amorphous In2O3, In atom (bonded to 5 O; 3.76 Å from the defect) at an O vacancy (charge +2; the missing O was bonded to 4 In; nearest metals In at 2.4 Å, In at 2.4 Å, In at 2.4 Å, In at 2.5 Å and In at 3.1 Å); LAK on r2SCAN geometries (remark: such values missed their lab check, which had only other elements; a learned potential made the glass); quadrupole coupling C_Q of ¹¹⁵In: 262 MHz